DFT results

Cu4Ge2HgMnTe8 (Amm2, No. 38); r2SCAN meta-GGA; E_form: -0.19 eV per atom
NiBiTe (Pmn21); MACE-MPA-0 (machine-learned potential); E_form: -0.20 eV per atom
Ag3SbSn (P21/m, No. 11); vdW-DF2; E_form: 0.13 eV per atom
BaAuAl2Ge (I4mm); OFR2 (remark: doubtful: it includes the strain energy of another functional's geometry); E_form: -0.60 eV per atom
AgHS (Aem2, No. 39); r²SCAN+rVV10 (remark: doubtful: it includes the strain energy of another functional's geometry); E_form: -0.16 eV per atom
CS2Se3Y6 (C2/m, No. 12); SCAN+rVV10 (remark: doubtful: it includes the strain energy of another functional's geometry); E_form: -1.98 eV per atom
MoSe6TaW (Cm, No. 8), 2D form, 1L; r²SCAN+D3(BJ); E_form: -0.66 eV per atom
Al2AsInP2 (P63mc, No. 186); PET-OMat-S (machine-learned potential); E_form: -0.42 eV per atom
ilmenite-type O3SnZn; HSE06 hybrid DFT; E_form: -1.57 eV per atom
ordered Ba0.5Sr0.5Ga2Te4 (C222, No. 21); r2SCAN meta-GGA; E_form: -0.92 eV per atom
Al2C2Nb3Zr (P3m1, No. 156); r²SCAN+rVV10; E_form: -0.66 eV per atom
O11Ta2W2 (R-3m, No. 166); rVV10; E_form: -2.63 eV per atom
C3Sn3Si2 (Cm); mBEEF (remark: doubtful: it includes the strain energy of another functional's geometry); E_form: 0.61 eV per atom
Sr3Ti2O6 (I4/mmm); r2SCAN meta-GGA; E_form: -3.16 eV per atom
IrMgSc2 (P4/mmm, No. 123); rev-vdW-DF2 (remark: doubtful: it includes the strain energy of another functional's geometry); E_form: -0.56 eV per atom
ordered Au2Zn0.5Hg0.5GeS4 (Pm, No. 6); r2SCAN meta-GGA; E_form: -0.24 eV per atom